DFT results

Crystal, Symmetry, Functional, Remark, Result
monoclinic CuCoF₈, #15, r²SCAN, -, formation energy ΔEcp relative to the most competing phases 90 meV/atom
monoclinic Tl₂NiGeO₅, #11, r2SCAN+U, -, formation energy ΔEcp relative to the most competing phases 62 meV/atom
orthorhombic KBaNbMoO₆, #70, r²SCAN, -, formation energy ΔEcp relative to the most competing phases 0 meV/atom; density of states at the Fermi energy 0.11 per eV per atom
triclinic Ca₂LaYMg₂Ta₂O₁₂, #1, r²SCAN, -, formation energy ΔEcp relative to the most competing phases -3 meV/atom
orthorhombic Ir₃O₅, #31, r²SCAN, -, formation energy ΔEcp relative to the most competing phases 51 meV/atom; density of states at the Fermi energy 0.53 per eV per atom
monoclinic Fe₃Mo₂F₁₅, #12, r2SCAN+U, -, formation energy ΔEcp relative to the most competing phases 26 meV/atom
tetragonal SrLaFeTiSiN₃, #129, r²SCAN, -, formation energy ΔEcp relative to the most competing phases 15 meV/atom; density of states at the Fermi energy 0.16 per eV per atom
cubic Ti₈VCr₃Sn₄, #215, r²SCAN, -, formation energy ΔEcp relative to the most competing phases 20 meV/atom; density of states at the Fermi energy 0.41 per eV per atom
orthorhombic CuRu₂O₆, #60, r2SCAN+U, -, formation energy ΔEcp relative to the most competing phases 9 meV/atom
trigonal In₂MoO₃, #143, r²SCAN, -, formation energy ΔEcp relative to the most competing phases 44 meV/atom; density of states at the Fermi energy 0.16 per eV per atom
trigonal Mn₂TcO₆, #162, r²SCAN, -, formation energy ΔEcp relative to the most competing phases -4 meV/atom
Bi3RhZrIr3O14, R-3m, r²SCAN, -, formation energy ΔEcp relative to the most competing phases 35 meV/atom; density of states at the Fermi energy 0.36 per eV per atom
triclinic YAgTa₂Te₆, #2, r2SCAN+rVV10, -, formation energy ΔEcp relative to the most competing phases 45 meV/atom; E_coh 4.57 eV per atom; density of states at the Fermi energy 0.36 per eV per atom
monoclinic ThC, #12, r²SCAN, with spin-orbit coupling, formation energy ΔEcp relative to the most competing phases 55 meV/atom
monoclinic NaSrCd₂GeBi, #11, r2SCAN+rVV10, -, formation energy ΔEcp relative to the most competing phases 47 meV/atom; density of states at the Fermi energy 0.01 per eV per atom
orthorhombic LiBa₃RuNb₄O₁₅, #26, r²SCAN, -, formation energy ΔEcp relative to the most competing phases 41 meV/atom; E_coh 6.28 eV per atom; density of states at the Fermi energy 0.05 per eV per atom
monoclinic ScSb₃S₆, #12, r2SCAN+rVV10, -, formation energy ΔEcp relative to the most competing phases 5 meV/atom; E_coh 3.89 eV per atom
Ta2Bi2O, P1, r2SCAN+rVV10, -, formation energy ΔEcp relative to the most competing phases 93 meV/atom; E_coh 5.73 eV per atom; density of states at the Fermi energy 0.48 per eV per atom
monoclinic ZrTi₃CrMn₃Fe₄, #6, r²SCAN, -, formation energy ΔEcp relative to the most competing phases 44 meV/atom; density of states at the Fermi energy 0.61 per eV per atom
Ba2SrPb2Sn4, C2/m, r2SCAN+rVV10, -, formation energy ΔEcp relative to the most competing phases 13 meV/atom; E_coh 3.60 eV per atom; density of states at the Fermi energy 0.01 per eV per atom
tetragonal TiNi₅Ge, #139, r²SCAN, -, formation energy ΔEcp relative to the most competing phases 15 meV/atom; density of states at the Fermi energy 0.39 per eV per atom
triclinic Ba₂PdMoTe₄, #1, r²SCAN, -, formation energy ΔEcp relative to the most competing phases 66 meV/atom; E_coh 4.03 eV per atom; density of states at the Fermi energy 0.09 per eV per atom
orthorhombic ZrTiVO₆, #29, r2SCAN+U, -, formation energy ΔEcp relative to the most competing phases 5 meV/atom
triclinic FeNb₂O₇, #2, r2SCAN+U+rVV10, -, formation energy ΔEcp relative to the most competing phases 56 meV/atom
tetragonal K₇Mg₃Os₂Ta₂O₁₂F₉, #129, r2SCAN+rVV10, -, formation energy ΔEcp relative to the most competing phases 14 meV/atom
trigonal HfPt₃In₅, #156, r²SCAN, -, formation energy ΔEcp relative to the most competing phases 7 meV/atom; density of states at the Fermi energy 0.41 per eV per atom
monoclinic Co₂Pd₇Te₆, #5, r²SCAN, -, formation energy ΔEcp relative to the most competing phases 71 meV/atom; E_coh 3.71 eV per atom; density of states at the Fermi energy 0.43 per eV per atom
trigonal TbInSb₂, #156, r2SCAN+rVV10, -, formation energy ΔEcp relative to the most competing phases 30 meV/atom; density of states at the Fermi energy 0.07 per eV per atom
monoclinic SrCaMoTe₄, #10, r²SCAN, -, formation energy ΔEcp relative to the most competing phases 48 meV/atom; E_coh 3.87 eV per atom
monoclinic Cu₅Si₃, #11, r²SCAN, -, formation energy ΔEcp relative to the most competing phases 51 meV/atom
monoclinic CoAu₂Mo₂Te₅, #11, r2SCAN+rVV10, -, formation energy ΔEcp relative to the most competing phases 52 meV/atom; E_coh 3.88 eV per atom
monoclinic Sn₃SiO₅, #5, r2SCAN+rVV10, -, formation energy ΔEcp relative to the most competing phases 42 meV/atom